First-principles data

Compound	Space group	System	Theory	Tr(κL)/3 at 200 K (BTE, ML interatomic potential) [W m-1 K-1]	BTE-calculated κ_latt in the direction of easiest heat flow at 200 K (ML interatomic potential) [W m-1 K-1]	Lowest directional lattice thermal conductivity at 200 K from the Boltzmann transport equation with a machine-learning interatomic potential [W m-1 K-1]	MLIP-based Boltzmann-transport lattice thermal conductivity anisotropy (highest/lowest direction) at 200 K	Average isotopically pure lattice thermal conductivity at 200 K (BTE, machine-learning potential) [W m-1 K-1]	Average fractional linewidth Γ/ω at T = 200 K from the phonon BTE with an ML potential [%]
Cs2BaCeO4	C2/m, no. 12	temperature: 200	Boltzmann equation in PET-OMat, on a structure that the potential relaxed and DFT didn't	2.31	2.95	1.59	1.86	2.32	5.4